Formula & Symmetry & System & Method & Remark & Result \\
\hline
FeThSi & #129 & - & r²SCAN & - & highest magnetic moment on any atom 1.05 Bohr magnetons; saturation magnetic polarisation Js 0.00 T; abs((N_↑ − N_↓)/(N_↑ + N_↓)) at EF 0.00 %; energy gain of the FM state over the most stable alternative spin configuration -16 meV per magnetic atom \\
Ga2In4Co6Sc & #191 & - & PBEsol & - & crystallographic density Dx 8.74 g/cc; E_hull (compound itself excluded from the hull) 56 meV atom⁻¹; DOS(EF) 1.41 per eV per atom \\
K7P3 & R-3m & - & HSE06 with spin-orbit coupling & - & theoretical band gap 0.51 eV \\
ScFeSi & Pnma & - & r²SCAN & - & modulus of rigidity (G) 70 GPa; Young's modulus of elasticity 174 GPa \\
Zn3In2N4 & P42/nmc & - & r²SCAN & - & formation energy from the elements -0.05 eV per atom \\
NbSnO3F & #33 & - & G₀W₀@r2SCAN & - & theoretical difference between the direct and fundamental G0W0 band gaps without excitonic effects 0.09 eV \\
GaSc2FeCoO7 & #186 & transition: Néel & HSE06 fit to orders & - & Weiss temperature θ from exchange constants fitted to HSE06 spin-configuration energies -932 K \\
AlSc2BiTe5 & #11 & - & r2SCAN+rVV10 & - & crystallographic density Dx 5.40 g/cc; E_hull (compound itself excluded from the hull) 26 meV atom⁻¹; cohesive energy 3.98 eV per atom \\
MnF3 (manganese(III) fluoride) & #15 & transition: either & HSE06 fit to orders, Monte Carlo & - & magnetic transition temperature from a fit to HSE06 energies of spin configurations 40 K \\
Zr3Cu5 & Cmcm & - & the learned potential PET-MAD, at its own relaxed structure and not DFT's & - & V0 (MLIP-relaxed structure) 15.93 Å^3/atom; MLIP formation energy (MLIP-relaxed structures) -0.127 eV per atom; MLIP energy above competing phases (MLIP-relaxed structures) 58 meV atom⁻¹ \\
MoB2O6 & C2 & (20-1) surface & r²SCAN & - & valence band maximum below the vacuum level 8.41 eV \\
La3MoO6 & R-3 & (11-23) surface & r2SCAN+U & may be polar & surface energy γ 1.05 J m⁻² \\
YGeF7 & #59 & - & r2SCAN+rVV10 & - & cell volume per atom 11.7 Å^3/atom \\
NbGa2O5 & #29 & - & r²SCAN & - & theoretical band gap 2.66 eV \\
CuIn2GeO6 & Ibca & - & r²SCAN & - & cell volume per atom 11.5 Å^3/atom \\
AlB2 & P6/mmm & - & r²SCAN & - & net magnetization 0.00 μB per atom \\
AuCuNiSe & #71 & - & r2SCAN+rVV10 & - & cell volume per atom 15.4 Å^3/atom \\
In3BiTe & P21/m & - & r2SCAN+rVV10 & - & B0 23 GPa \\
Cu7O3 & #12 & - & r²SCAN & - & cell volume per atom 12.6 Å^3/atom \\
ZrPdCa2O6 & #146 & - & r²SCAN & - & formation energy from the elements -2.57 eV per atom \\
SnFeMn & #62 & - & r²SCAN & - & formation energy from the elements 0.06 eV per atom \\
MoW2O7 & #1 & - & r2SCAN+U+rVV10 & - & highest magnetic moment on any atom 1.70 Bohr magnetons; saturation magnetic polarisation Js 0.25 T \\
CoBr2 (cobalt(II) bromide) & #33 & (100) slab & r2SCAN+rVV10 & - & valence band maximum below the vacuum level 6.84 eV \\
In3Na & #62 & - & r²SCAN & - & net magnetization 0.00 μB per atom \\